Crystal & Space group & Functional & Theoretical direct band gap [eV] \\
\hline
ordered Cd$_{0.75}$Hg$_{0.25}$S$_{0.5}$Se$_{0.5}$ & R3m & r2SCAN0 & 1.969 \\